DFT results

Task: estimate the r2SCAN+SOC result for p-type transport in tetragonal AgCu2TaS4 (P-42m).
Answer: (PF/τ)_max (300 K) 11 ×10¹⁰ W/(m K² s), (PF/τ)_max (600 K) 30 ×10¹⁰ W/(m K² s) and (PF/τ)_max (900 K) 43 ×10¹⁰ W/(m K² s)

Q: What does r2SCAN+SOC give for CB electrons in monoclinic ordered BaTe0.5Se2.5 (Cm) (remark: The undoped crystal's own electrons and holes change the coefficient by 10 μV/K or more up to 10¹⁸ per cm³ at 600 K and up to 10¹⁹ at 900 K, and the second set's often at heavier doping and lower temperature too. Those values hang on the gap, and on giving electrons and holes the same relaxation time. r2SCAN usually makes a gap too narrow. HSE06 gives these bands a gap of 0.99 eV)?
A: The highest power factor normalised by the relaxation time at 300 K with a Seebeck coefficient of magnitude no less than 100 microvolts per K is 6.3 ×10¹⁰ W/(m K² s) and the highest power factor normalised by the relaxation time at 600 K with a Seebeck coefficient of magnitude no less than 100 microvolts per K is 66 ×10¹⁰ W/(m K² s).

Q: What does r2SCAN+SOC give for CB electrons in orthorhombic RuAl2 (Fddd) (remark: The undoped crystal's own electrons and holes change the coefficient by 10 μV/K or more up to 10¹⁹ per cm³ at 300 K, up to 10²⁰ at 600 K and up to 10²⁰ at 900 K, and the second set's often at heavier doping and lower temperature too. Those values, of which some even have their sign reversed, hang on the gap, and on giving electrons and holes the same relaxation time. HSE06 gives these bands a gap of 0.58 eV)?
A: The highest power factor normalised by the relaxation time at 300 K with a Seebeck coefficient of magnitude no less than 100 microvolts per K is 13 ×10¹⁰ W/(m K² s).

Q: What does r2SCAN+SOC give for CB electrons in monoclinic Ca4Al2Si2O11 (C2)?
A: The (PF/τ)_max (300 K) is 2.9 ×10¹⁰ W/(m K² s), the (PF/τ)_max (600 K) is 8.3 ×10¹⁰ W/(m K² s) and the (PF/τ)_max (900 K) is 18 ×10¹⁰ W/(m K² s).